Computed values

According to DFT (LDA), a zinc-for-magnesium substitution in MgSc2CSn (No. 10) (1 out of 6) has a mean density of states in a window of roughly ±0.4 eV centred on EF of 0.226 states/eV per atom. At the DFT-r2SCAN level, a neutral missing iridium atom in Zr2IrCo3 (No. 166) (cell size N_atoms = 24) shows a mean density of states in a window of roughly ±0.4 eV centred on EF of 0.987 states/eV per atom, a spin polarization near EF of -21.11 %, a total spin magnetic moment of the cell of 13.7 μB and a largest single-site spin moment (m_max) of 1.593 μB. According to DFT-PBEsol, a gallium-for-silver substitution in CuAl2-type AgIn2 (1 out of 8) has a mean density of states in a window of roughly ±0.4 eV centred on EF of 0.363 states/eV per atom. At the DFT-r2SCAN level, TaCo8 (I4/mmm) shows a mean density of states in a window of roughly ±0.4 eV centred on EF of 0.942 states/eV per atom, a spin polarization near EF of -61.22 % and a largest single-site spin moment (m_max) of 1.693 μB. At the DFT (LDA) level, MgCo (No. 227) shows a mean density of states in a window of roughly ±0.4 eV centred on EF of 1.144 states/eV per atom and a largest single-site spin moment (m_max) of 0.002 μB. According to DFT-HSE06, Y8Ge5S (I-4) has a mean density of states in a window of roughly ±0.4 eV centred on EF of 0.612 states/eV per atom. According to DFT-HSE06, a tin-for-silicon substitution in Ti5Si3 (No. 193) (1 out of 12) has a mean density of states in a window of roughly ±0.4 eV centred on EF of 0.428 states/eV per atom. According to DFT-r2SCAN, SnPt15Al8 (No. 8) has a mean density of states in a window of roughly ±0.4 eV centred on EF of 0.283 states/eV per atom. According to DFT-HSE06, Sr2Mg5Si3 (No. 99) has a mean density of states in a window of roughly ±0.4 eV centred on EF of 0.207 states/eV per atom. According to DFT-r2SCAN, a gold-for-ruthenium substitution in RuNi3Al4 (No. 65) (1 out of 4) has a mean density of states in a window of roughly ±0.4 eV centred on EF of 0.441 states/eV per atom. According to DFT-HSE06, a neutral Sr vacancy in BaSrAu4 (P6/mmm) (24-atom cell) has a mean density of states in a window of roughly ±0.4 eV centred on EF of 0.235 states/eV per atom. At the r2SCAN-L level, ordered PtSe1.5Te0.5 (No. 6) shows a mean density of states in a window of roughly ±0.4 eV centred on EF of 0.300 states/eV per atom. At the DFT-HSE06 level, a tungsten-for-cobalt substitution in A15 V3Co (1 out of 8) shows a mean density of states in a window of roughly ±0.4 eV centred on EF of 0.512 states/eV per atom. According to optB88-vdW, a platinum-for-palladium substitution in LaYPd2 (No. 123) (1 out of 16) has a mean density of states in a window of roughly ±0.4 eV centred on EF of 0.821 states/eV per atom. At the DFT-r2SCAN level, a silver-for-palladium substitution (site 4 of 4) in ZrMn2Pd9 (No. 123) (1 out of 18) shows a mean density of states in a window of roughly ±0.4 eV centred on EF of 0.587 states/eV per atom, a spin polarization near EF of 0.31 %, a total spin magnetic moment of the cell of 17.61 μB and a largest single-site spin moment (m_max) of 4.113 μB. According to DFT-r2SCAN, a neutral missing hafnium atom in Hf2CSn (No. 166) (cell size N_atoms = 28) has a mean density of states in a window of roughly ±0.4 eV centred on EF of 0.314 states/eV per atom. According to r2SCAN+rVV10, a zinc-for-indium substitution in HgInCl (No. 139) (1 out of 10) has a mean density of states in a window of roughly ±0.4 eV centred on EF of 0.109 states/eV per atom. According to HISS, neutral aluminum on the carbon site in AlNbCN (No. 156) (cell size N_atoms = 36) has a mean density of states in a window of roughly ±0.4 eV centred on EF of 0.249 states/eV per atom. At the DFT-HSE06 level, neutral boron on the ruthenium site in LaRuCoB2 (No. 119) (cell size N_atoms = 25) shows a mean density of states in a window of roughly ±0.4 eV centred on EF of 0.285 states/eV per atom. According to DFT-r2SCAN, a neutral Zn vacancy in CrCo2Zn2 (I4/mmm) (25-atom cell) has a mean density of states in a window of roughly ±0.4 eV centred on EF of 0.767 states/eV per atom. At the DFT-PBEsol level, ZrV4W (No. 216) shows a mean density of states in a window of roughly ±0.4 eV centred on EF of 1.258 states/eV per atom. According to DFT-PBEsol, ordered Ta0.5Nb1.5Se1.5S1.5 (No. 6) has a mean density of states in a window of roughly ±0.4 eV centred on EF of 0.443 states/eV per atom, an isotropic shear modulus μ (Hill approximation) of 51.70 GPa, a polycrystalline Young's modulus (Hill) of 130.9 GPa, a maximum zone-centre vibrational frequency of the computational cell of 404.6 1/cm, a formation energy referenced to the Pm phases of Nb4Se3S3 and Ta4Se3S3 of -3.103 meV per atom and a Poisson's ratio (Voigt–Reuss–Hill average) of 0.267. According to optB86b-vdW, Ti3Pt2Zn (Pmma) has a mean density of states in a window of roughly ±0.4 eV centred on EF of 0.966 states/eV per atom. At the DFT-r2SCAN level, Ta3W2Fe (P4/mmm) shows a mean density of states in a window of roughly ±0.4 eV centred on EF of 0.656 states/eV per atom, a spin polarization near EF of 19.28 % and a largest single-site spin moment (m_max) of 1.709 μB.